| Crystal | Symmetry | Theory | Result |
|---|---|---|---|
| MgBe4SSe4 | R3m | HSE06 hybrid DFT | ΔH$_f$ -1.00 eV/atom |
| CuF$_6$Mo | R$\bar{3}$, No. 148 | CHGNet 0.3.0 (machine-learned potential) | atomic volume 13.7 Å3/atom |